Task: estimate the PBEsol result for SnBiSbS4 (I-4m2).
Answer: formation energy -0.28 eV per atom

Q: What does PBE give for the barium yttrium bismuth oxide Ba2YBiO6 (P4/mmm) (remark: doubtful: it includes the strain energy of another functional's geometry)?
A: The formation energy is -2.36 eV per atom.

Q: What does PET-OMAD-S (machine-learned potential) give for InGa2PAs2 (P3m1)?
A: The formation energy is -0.26 eV per atom.

Q: What does PBE+D3(BJ) give for ScBiSe2Te (R3m)?
A: The formation energy is -0.90 eV per atom.

Task: estimate the SevenNet-l3i5 (machine-learned potential) result for cubic TaPb2ScO6 (Fm-3m).
Answer: formation energy -2.35 eV per atom

Task: estimate the RPBE result for the scandium indium oxide ScInO3 (R32).
Answer: formation energy -2.40 eV per atom

Task: estimate the SevenNet-0 (machine-learned potential) result for the indium gallium aluminum oxide InGaAl2O6 (Pm).
Answer: formation energy -2.30 eV per atom

Q: What does PBE give for Zr4CN3 (Pm-3m)?
A: The formation energy is -1.59 eV per atom.

Task: estimate the SCAN result for TiCoGe2 (P4/mmm) (remark: doubtful: it includes the strain energy of another functional's geometry).
Answer: formation energy -0.27 eV per atom

Q: What does MACE-MPA-0 (machine-learned potential) give for the lead zirconium tin oxide Pb2ZrSnO6 (Amm2)?
A: The formation energy is -2.06 eV per atom.

Q: What does PBEsol give for AsTe (Fm-3m)?
A: The formation energy is 0.07 eV per atom.

Task: estimate the r2SCAN result for the strontium yttrium indium telluride Sr2YInTe5 (Cmc21).
Answer: formation energy -1.49 eV per atom

Task: estimate the rSCAN result for ordered WSe0.75Te1.25 (P3m1) (remark: doubtful: it includes the strain energy of another functional's geometry).
Answer: formation energy -0.27 eV per atom

Q: What does MACE-MPA-0 (machine-learned potential) give for ordered Zr0.5Hf0.5O2 (I-4m2)?
A: The formation energy is -3.62 eV per atom.

Task: estimate the SevenNet-l3i5 (machine-learned potential) result for B2 TiZn (Pm-3m).
Answer: formation energy -0.21 eV per atom

Q: What does PBE give for SnWGe2O8 (P2/m)?
A: The formation energy is -1.52 eV per atom.

Q: What does PBE give for ZrHfGe2O8 (I-4) (remark: doubtful: it includes the strain energy of another functional's geometry)?
A: The formation energy is -2.54 eV per atom.

Q: What does PET-OMat-S+D3(BJ) (machine-learned potential) give for AlGa2BP4 (Pm)?
A: The formation energy is -0.30 eV per atom.

Task: estimate the PET-OMat-S (machine-learned potential) result for the hafnium niobium titanium carbide HfNb2TiC4 (R3m).
Answer: formation energy -0.74 eV per atom

Task: estimate the r2SCAN result for Ag2In intermetallic (P63/mmc).
Answer: formation energy -0.01 eV per atom

Task: estimate the PET-OMat-S (machine-learned potential) result for PtTa4C4Sn (P3m1).
Answer: formation energy 0.05 eV per atom

Task: estimate the PET-MAD-S 1.6+D3(BJ) (machine-learned potential) result for TiSiC2 (R3m).
Answer: formation energy -0.22 eV per atom

Task: estimate the PBEsol result for the tin zinc oxide SnZn4O5 (R3m).
Answer: formation energy -1.35 eV per atom

Q: What does PBEsol give for zinc blende CuO?
A: The formation energy is -0.41 eV per atom.
When CuO (monoclinic, C2/c) is measured, the formation enthalpy is -157.3 kJ/mol, or -0.8152 eV/atom.